DFT results

InBBi2 (space group R3m) (on the lattice of InBSb2) was studied in r²SCAN, where its DOS near EF (about ±0.2 eV) equals 0.226 states/eV per atom and its average vF equals 5.278 10⁵ m/s.
Co3NiFe4 (space group #229) ([001] axis strained by -4.5%, remaining dimensions unchanged) was studied in PBE, where its total magnetic moment per atom equals 2.08 μ_B/atom.